Calculated properties

Formula  Space group  Case  Functional  Remark  Result
CoNi5  P4/mmm  -  PBEsol+SOC  -  density of electronic states g(E) within roughly 0.2 eV on either side of the Fermi level 1.383 states/eV per atom; maximum local spin moment 1.704 μ_B; maximum on-site orbital magnetic moment (absolute value) 0.069 μ_B
Rh$_5$Cr$_2$  -  (001) thin film, thickness ≈ 10 Å, indexed as {11-23} in the underlying hexagonal cell, Ni substituted for the outermost Rh  r2SCAN  doubtful  density of electronic states g(E) within roughly 0.2 eV on either side of the Fermi level 1.049 states/eV per atom; degree of spin polarisation around E$_F$ 38.17 %; maximum local spin moment 3.591 μ_B
Al$_3$Co$_2$Fe(1 1 0) surface  #123  film 8.0 angstroms in thickness  r2SCAN  -  density of electronic states g(E) within roughly 0.2 eV on either side of the Fermi level 0.393 states/eV per atom; degree of spin polarisation around E$_F$ -1.47 %; maximum local spin moment 2.614 μ_B
Ta2W3Mo2  R-3m  (10-11) surface, 11.4 Å film  PBEsol  -  density of electronic states g(E) within roughly 0.2 eV on either side of the Fermi level 0.728 states/eV per atom
AlPdMg$_2$  #194  -  PBEsol  -  density of electronic states g(E) within roughly 0.2 eV on either side of the Fermi level 0.322 states/eV per atom
Ir$_8$Nb(1 0 0) surface  #139  film 8.2 angstroms in thickness  HSE06  -  density of electronic states g(E) within roughly 0.2 eV on either side of the Fermi level 0.780 states/eV per atom
GaIn$_2$Te$_3$(1 0 0) surface  #12  film 19.2 angstroms in thickness  PBEsol  -  density of electronic states g(E) within roughly 0.2 eV on either side of the Fermi level 0.431 states/eV per atom
SnIn$_6$Ba$_2$(11-20) surface  #164  film 13.5 angstroms in thickness  r2SCAN+SOC  -  density of electronic states g(E) within roughly 0.2 eV on either side of the Fermi level 0.404 states/eV per atom
Zn$_2$IrY$_3$Mg$_3$(10-10) surface  #189  film 12.3 angstroms in thickness  r2SCAN  -  density of electronic states g(E) within roughly 0.2 eV on either side of the Fermi level 0.977 states/eV per atom
InV$_2$  #139  -  optB88-vdW  -  density of electronic states g(E) within roughly 0.2 eV on either side of the Fermi level 0.722 states/eV per atom; average Fermi velocity 3.405 10⁵ m/s
Al$_5$GaMn$_4$  #12  -  optPBE-vdW  -  density of electronic states g(E) within roughly 0.2 eV on either side of the Fermi level 0.586 states/eV per atom; degree of spin polarisation around E$_F$ -26.98 %; maximum local spin moment 2.337 μ_B
Ni2CuIn2  -  (11-20) film, about 8 Å thick (on the ordered crystal's own axes), with Al for the outermost In  HISS  doubtful  density of electronic states g(E) within roughly 0.2 eV on either side of the Fermi level 0.373 states/eV per atom
ZnPtZr$_4$(1 0 0) surface  #12  film 21.7 angstroms in thickness  r2SCAN  -  density of electronic states g(E) within roughly 0.2 eV on either side of the Fermi level 0.939 states/eV per atom
Sn$_2$Nb(1 0 1) surface  #140  film 8.6 angstroms in thickness  LDA  -  density of electronic states g(E) within roughly 0.2 eV on either side of the Fermi level 0.625 states/eV per atom
CuAg$_4$(1 1 0) surface  #47  film 6.8 angstroms in thickness  r2SCAN  doubtful  density of electronic states g(E) within roughly 0.2 eV on either side of the Fermi level 0.340 states/eV per atom
BiSnIn$_2$Au(11-20) surface  #156  film 4.5 angstroms in thickness  HSE06  doubtful  density of electronic states g(E) within roughly 0.2 eV on either side of the Fermi level 0.370 states/eV per atom
Pd$_3$VTi$_4$(1 1 0) surface  #123  film 8.1 angstroms in thickness  HSE06  -  density of electronic states g(E) within roughly 0.2 eV on either side of the Fermi level 0.696 states/eV per atom
Sc$_6$GeSe$_2$S$_3$(0 1 0) surface  #12  film 11.2 angstroms in thickness  r2SCAN  -  density of electronic states g(E) within roughly 0.2 eV on either side of the Fermi level 0.518 states/eV per atom
Sn$_2$AuPdLa(1 0 0) surface  #129  film 4.6 angstroms in thickness  PBEsol  -  density of electronic states g(E) within roughly 0.2 eV on either side of the Fermi level 0.805 states/eV per atom
Au2Zn2Al  -  (010) film, about 14 Å thick (on the ordered crystal's own axes), with Pd for the outermost Au  HSE06  doubtful: the cells may differ in a second way, such as a distortion that only some of them made, so their differences needn't come from the stated change  density of electronic states g(E) within roughly 0.2 eV on either side of the Fermi level 0.253 states/eV per atom
TiAl3  -  (111) film, about 9 Å thick, with Ir for the outermost Al  PBEsol  -  density of electronic states g(E) within roughly 0.2 eV on either side of the Fermi level 0.742 states/eV per atom
ZnPtSr  #189  -  r2SCAN  -  density of electronic states g(E) within roughly 0.2 eV on either side of the Fermi level 0.257 states/eV per atom
AuCu2Zn  I4/mmm  -  LDA  -  density of electronic states g(E) within roughly 0.2 eV on either side of the Fermi level 0.272 states/eV per atom; average Fermi velocity 12.31 10⁵ m/s
GaZnSc$_2$  -  (110) thin film, about 9 Å thick, with indium in place of the outermost gallium  PBEsol  -  density of electronic states g(E) within roughly 0.2 eV on either side of the Fermi level 0.908 states/eV per atom